Simulation summary

wurtzite-phase Al0.67Sc0.33N(0001) layer between two platinum (111) contacts held at the same potential, 8 cation planes thick, ordered alloy with zigzag chains of the rarer cation, fcc Pt strained to fit the film, abrupt single-domain model, with 1/3 N added for each outermost cation at its top interface, polarized toward the top interface, at the interface that the polarization points away from / r2SCAN+rVV10 (remark: not checked against measurements) / N(film)–Pt(electrode) contacts per unit interface area 10.9 per nm² / d_min(N_film–Pt_electrode) 2.09 angstrom / mean contact distance between the film's nitrogen and the electrode's platinum atoms 2.12 angstrom / Sc(film)–Pt(electrode) contacts per unit interface area 14.5 per nm² / d_min(Sc_film–Pt_electrode) 2.66 angstrom / mean contact distance between the film's scandium and the electrode's platinum atoms 3.32 angstrom
the reaction CH2CH* → CH2C* + H* on Si-terminated tetragonal WSi2(112) / harmonic transition-state theory on rev-vdW-DF2 (remark: this method missed its lab check on barriers; the surface itself rearranges; the barrier may be too low, as DFT didn't follow the whole path) / common logarithm of the rate constant of the back reaction in s⁻¹ per site, at 300 °C and unit coverages 3.5